When HgZn₂Se₃ [Imm2] is calculated with PBEsol, the bulk elastic modulus is 60 GPa.
We ran rMS-RPBEl on TiRhAl₆ [P4/mmm] and found that its formation energy from the elements is -0.44 eV/atom.